Calculated properties

DFT-PBE gives magnesium cadmium zinc oxide (MgCdZn4O6) (space group P3) (remark: doubtful: it includes the strain energy of another functional's geometry) an energy of mixing from MgZn2O3 and CdZn2O3 in the P31m structure of -5.826 meV/atom.